First-principles data

amorphous InGaZnO4 of low density (5.53 g/cm³), Ga atom (bonded to 4 O; 2.45 Å from the defect) at interstitial H (charge -1; as H on metal; nearest metals Ga at 1.5 Å, Ga at 2.5 Å, Zn at 2.8 Å, Ga at 3.3 Å and Ga at 3.4 Å) by LAK on r²SCAN geometries (remark: such values missed their lab check; a learned potential made the glass; usually not the lowest form at this charge; includes a lasting rearrangement of the glass) -> NQCC C_Q for Ga-71 11.7 MHz